At the DFT-r2SCAN level, YCuAg2 (Cmcm) shows an elastic stiffness C11 of 123 GPa, an elastic stiffness C12 of 73.9 GPa, an elastic stiffness C13 of 83.5 GPa, an elastic stiffness C22 of 145 GPa, an elastic stiffness C23 of 62.2 GPa and an elastic stiffness C33 of 139 GPa. At the r²SCAN+rVV10 level, ReCsBrCl₃ (Ama2, orthorhombic) shows an elastic stiffness C44 of 7.9 GPa, an elastic stiffness C55 of 6.3 GPa and an elastic stiffness C66 of 9.3 GPa.